DFT results

Cd2TeSe [P-4m2], -4.5% (001) biaxial strain, out-of-plane dimension fixed
functional: GGA-PBE
lowest zone-centre optic mode frequency (negative when imaginary): 22.62 1/cm

Mo2S2SeTe [P3m1], +2% uniaxial strain along [0001]
functional: PBE+D3(BJ)
lowest zone-centre optic mode frequency (negative when imaginary): 28.89 1/cm

wurtzite InAs, biaxially strained by -0.5% in the (11-20) plane
functional: GFN1-xTB (tight binding)
lowest zone-centre optic mode frequency (negative when imaginary): 11.37 1/cm

SnSSe, 2D sheet, biaxially strained in plane by +0.8%
functional: PET-MAD-S 1.6 (machine-learned potential)
lowest zone-centre optic mode frequency (negative when imaginary): 132.7 1/cm

SiGe [P-6m2], biaxially strained by +0.8% in the (10-10) plane
functional: GFN1-xTB (tight binding)
lowest zone-centre optic mode frequency (negative when imaginary): 48.30 1/cm

WTi3O8 [P2/m]
functional: GGA-PBEsol
lowest zone-centre optic mode frequency (negative when imaginary): 105.4 1/cm

zincblende GaAs [F-43m], uniaxially strained by +1.6% along [110]
functional: GFN1-xTB (tight binding)
lowest zone-centre optic mode frequency (negative when imaginary): 206.3 1/cm

TaHf3Si3Ge [Pm]
functional: PET-MAD-S 1.6 (machine-learned potential)
lowest zone-centre optic mode frequency (negative when imaginary): 98.44 1/cm

cubic SrTiO3, under an applied pressure of 4 GPa
functional: rigid-ion Morse (force field)
lowest zone-centre optic mode frequency (negative when imaginary): 178.3 1/cm

Al2O3 [R3m], biaxially strained by +0.75% in the (0001) plane
functional: r²SCAN
lowest zone-centre optic mode frequency (negative when imaginary): 229.9 1/cm

W2Se3S, 2D sheet
functional: GGA-PBE
lowest zone-centre optic mode frequency (negative when imaginary): 101.0 1/cm

LiNiGa2 [Fm-3m]
functional: vdW-DF2
lowest zone-centre optic mode frequency (negative when imaginary): 142.8 1/cm

MoSeTe [R3m], applied [1-100]–[11-20] shear of +6.75%
functional: r2SCAN+rVV10
lowest zone-centre optic mode frequency (negative when imaginary): 137.5 1/cm

Tl6TaNbO8 [Amm2]
functional: MACE-MPA-0 (machine-learned potential)
lowest zone-centre optic mode frequency (negative when imaginary): -39.04 1/cm

Cu2SSe [P-6m2]
functional: MACE-MPA-0 (machine-learned potential)
remark: doubtful: it relaxed to a cell whose proportions differ from the given one's by over 8%
lowest zone-centre optic mode frequency (negative when imaginary): 74.72 1/cm

HgCd3S2Se2 [P3m1]
functional: GGA-PBEsol
lowest zone-centre optic mode frequency (negative when imaginary): 23.84 1/cm

Ba2PbSnSe6 [P4/mmm]
functional: SevenNet-l3i5 (machine-learned potential)
lowest zone-centre optic mode frequency (negative when imaginary): -66.45 1/cm

wurtzite CdSe, uniaxially strained by -1% along [0001]
functional: GGA-PBE
lowest zone-centre optic mode frequency (negative when imaginary): 35.31 1/cm

Nd2ZnO4 [I4/mmm]
functional: SevenNet-0 (machine-learned potential)
lowest zone-centre optic mode frequency (negative when imaginary): -130.5 1/cm

Sn3Si2GeO12 [P2]
functional: PET-OMAD-S (machine-learned potential)
lowest zone-centre optic mode frequency (negative when imaginary): -68.83 1/cm

Y4Bi3Sb [Pm-3m], applied [110]–[001] shear of +4.5%
functional: MACE-MPA-0 (machine-learned potential)
lowest zone-centre optic mode frequency (negative when imaginary): 43.80 1/cm

Sr2TiNbSe6 [P-3m1]
functional: PET-OMAD-S (machine-learned potential)
lowest zone-centre optic mode frequency (negative when imaginary): -64.13 1/cm

2H-WSe2 [P63/mmc], +3% shear strain between [1-100] and [0001]
functional: PBE+D3(BJ)
lowest zone-centre optic mode frequency (negative when imaginary): 23.77 1/cm
relative permittivity ε_r (electronic contribution, averaged over directions): 13.10
zero-frequency electronic refractive index (directional average): 3.619
experiment: unstrained WSe2 (P63/mmc): refractive index = 4.5 (at 589 nm, only one index listed)

Ga2AlSb3 [Imm2]
functional: GGA-PBEsol
lowest zone-centre optic mode frequency (negative when imaginary): 53.31 1/cm